Computed values

In on As's site near the interface of HfO2 on In-terminated InAs(001), 8.2 Å into the InAs from interface 1, the upper cation-terminated (001) face of InAs against HfO2, at a site bonded to 4 In by HISS (remark: one site in one model; shallow levels aren't counted) -> stable charge with the Fermi level at the VBM of InAs 2 e, stable charge with the Fermi level at the CBM of InAs 0.00 e